Compound  Symmetry  Theory  Result
AgAuIn  I4mm  DFT-r2SCAN  elastic tensor component C11 87.7 GPa; elastic tensor component C12 81.8 GPa; elastic tensor component C13 83.8 GPa; elastic tensor component C33 175 GPa; elastic tensor component C44 26.4 GPa; elastic tensor component C66 10.9 GPa
Ca2BiGaO6  P2_1/c  DFT-r2SCAN  elastic tensor component C11 242 GPa; elastic tensor component C12 109 GPa; elastic tensor component C13 100 GPa; elastic tensor component C22 266 GPa; elastic tensor component C23 104 GPa; elastic tensor component C33 244 GPa
Y3BO6 (yttrium oxyborate)  Cmc2_1  DFT-r2SCAN  elastic tensor component C11 271 GPa; elastic tensor component C12 74.3 GPa; elastic tensor component C13 104 GPa; elastic tensor component C22 226 GPa; elastic tensor component C23 93.9 GPa; elastic tensor component C33 312 GPa
SrNi2V2O8  R-3  r2SCAN+U  elastic tensor component C11 187 GPa; elastic tensor component C12 86.5 GPa; elastic tensor component C13 53.4 GPa; elastic tensor component C33 85.9 GPa; elastic tensor component C44 48.6 GPa; elastic tensor component C14 -4.7 GPa
SrMgAgAl2  Imm2  DFT-r2SCAN  elastic tensor component C44 33.1 GPa; elastic tensor component C55 31.1 GPa; elastic tensor component C66 27.4 GPa
Ca2TaMoO6  P21/c  r2SCAN+U  elastic tensor component C44 86.2 GPa; elastic tensor component C55 71.9 GPa; elastic tensor component C66 115 GPa; elastic tensor component C15 -4.0 GPa; elastic tensor component C25 -10.1 GPa; elastic tensor component C35 21.3 GPa
Rh2IrPt9  P4/mmm  DFT-r2SCAN  elastic tensor component C11 352 GPa; elastic tensor component C12 219 GPa; elastic tensor component C13 222 GPa; elastic tensor component C33 352 GPa; elastic tensor component C44 102 GPa; elastic tensor component C66 104 GPa
AgFeV2O7  P-1  r2SCAN+U  elastic tensor component C24 -22.2 GPa; elastic tensor component C25 -6.1 GPa; elastic tensor component C26 2.3 GPa; elastic tensor component C34 1.8 GPa; elastic tensor component C35 -2.3 GPa; elastic tensor component C36 4.0 GPa
Ti4Nb5In2  C2/m  DFT-r2SCAN  elastic tensor component C46 -1.1 GPa
YTi2Pt9  P4/mmm  DFT-r2SCAN  elastic tensor component C11 327 GPa; elastic tensor component C12 182 GPa; elastic tensor component C13 178 GPa; elastic tensor component C33 327 GPa; elastic tensor component C44 121 GPa; elastic tensor component C66 128 GPa
C10H12O14Y2  P-1  r2SCAN+rVV10  elastic tensor component C11 56.7 GPa; elastic tensor component C12 27.3 GPa; elastic tensor component C13 24.4 GPa; elastic tensor component C22 40.3 GPa; elastic tensor component C23 5.3 GPa; elastic tensor component C33 62.8 GPa
Pt5Zn4Ga  P4/mmm  DFT-r2SCAN  elastic tensor component C11 335 GPa; elastic tensor component C12 107 GPa; elastic tensor component C13 161 GPa; elastic tensor component C33 247 GPa; elastic tensor component C44 69.6 GPa; elastic tensor component C66 55.4 GPa
K3Bi2(PO4)3  C2/c  DFT-r2SCAN  elastic tensor component C11 99.1 GPa; elastic tensor component C12 29.7 GPa; elastic tensor component C13 40.9 GPa; elastic tensor component C22 115 GPa; elastic tensor component C23 26.3 GPa; elastic tensor component C33 112 GPa
LaPdSiN  P4/nmm  DFT-r2SCAN  elastic tensor component C11 180 GPa; elastic tensor component C12 99.6 GPa; elastic tensor component C13 111 GPa; elastic tensor component C33 286 GPa; elastic tensor component C44 72.5 GPa; elastic tensor component C66 60.5 GPa
Mg8RuZn2  C2/m  DFT-r2SCAN  elastic tensor component C46 3.6 GPa
La6As5Se  C2/m  r2SCAN+rVV10  elastic tensor component C44 59.7 GPa; elastic tensor component C55 59.5 GPa; elastic tensor component C66 45.2 GPa; elastic tensor component C15 -20.2 GPa; elastic tensor component C25 20.3 GPa; elastic tensor component C35 0.1 GPa
SrIr2Ga5  Immm  DFT-r2SCAN  elastic tensor component C44 34.6 GPa; elastic tensor component C55 33.1 GPa; elastic tensor component C66 49.2 GPa
La2CoPd3Ge4  P4mm  DFT-r2SCAN  elastic tensor component C11 186 GPa; elastic tensor component C12 63.8 GPa; elastic tensor component C13 107 GPa; elastic tensor component C33 170 GPa; elastic tensor component C44 58.2 GPa; elastic tensor component C66 22.3 GPa
YMgGe  Pnma  DFT-r2SCAN  elastic tensor component C44 53.0 GPa; elastic tensor component C55 48.6 GPa; elastic tensor component C66 71.9 GPa
C10H8N2O4S  P-1  r2SCAN+rVV10  elastic tensor component C44 16.0 GPa; elastic tensor component C55 8.1 GPa; elastic tensor component C66 5.5 GPa; elastic tensor component C14 1.8 GPa; elastic tensor component C15 2.1 GPa; elastic tensor component C16 -0.4 GPa
CaSeO3 (calcium selenite)  P2_1/c  DFT-r2SCAN  elastic tensor component C44 41.1 GPa; elastic tensor component C55 21.6 GPa; elastic tensor component C66 32.2 GPa; elastic tensor component C15 -7.9 GPa; elastic tensor component C25 -6.7 GPa; elastic tensor component C35 -0.4 GPa
Ba12GaSi3S20  Pm  r2SCAN+rVV10  elastic tensor component C44 23.1 GPa; elastic tensor component C55 20.3 GPa; elastic tensor component C66 25.4 GPa; elastic tensor component C15 1.6 GPa; elastic tensor component C25 0.3 GPa; elastic tensor component C35 1.3 GPa
Co2N (dicobalt nitride)  Pnnm  DFT-r2SCAN  elastic tensor component C44 109 GPa; elastic tensor component C55 115 GPa; elastic tensor component C66 123 GPa
Ce(SeO3)2  P2_1/c  DFT-r2SCAN  elastic tensor component C44 34.9 GPa; elastic tensor component C55 21.0 GPa; elastic tensor component C66 28.9 GPa; elastic tensor component C15 8.2 GPa; elastic tensor component C25 9.6 GPa; elastic tensor component C35 3.8 GPa